Fe2Rh3In (P-3m1, #164), biaxial ε∥ = -0.5%, (11-20) plane
functional: PBEsol
lattice constant a: 4.276 Å
lattice constant c: 5.296 Å
density: 10.55 g/cm³
mean distance to the nearest neighbour: 2.566 Å
shortest distance from Rh to its first shell of neighbours: 2.534 Å
longest distance from Rh to its first shell of neighbours: 3.183 Å

Heusler FeCo2In (Fm-3m, #225), +1% strain applied along the [111] axis
functional: PET-OMat-S (machine-learned potential)
energy relative to the unstrained cell: 0.888 meV/atom
uniaxial stress, positive in tension: 2.095 GPa

GaAlO3 (R3c, #161)
functional: r2SCAN
lowest optical phonon at the zone centre (negative if imaginary): 196.0 cm⁻¹

CdZn2Te3 (C2221, #20), biaxial ε∥ = +0.75%, (100) plane
functional: PET-OMAD-S+D3(BJ) (machine-learned potential)
volume: 29.0 Å³/atom